compound, symmetry, case, functional, result
CuCl2, -, "sheet, -2.4% uniaxial strain in its plane, at right angles to a shortest lattice vector", r2SCAN meta-GGA, valence band maximum below the vacuum level 7.1 eV
PdCu3Au, No. 8, pressure: 8 GPa, EAM (force field), volume per atom 13 A^3/atom
CsNa2VSe4, No. 121, -, AM05, single-crystal elastic constant C33 22.77 GPa; single-crystal elastic constant C44 5.50 GPa; ν_VRH 0.323; polycrystalline longitudinal sound velocity 2.806 km s⁻¹; transverse sound velocity vt of the polycrystalline aggregate 1.433 km s⁻¹; θD from the mean sound velocity 150.3 K
W4Te5S3, Cm, -, TASK, theoretical energy gap 1.0 eV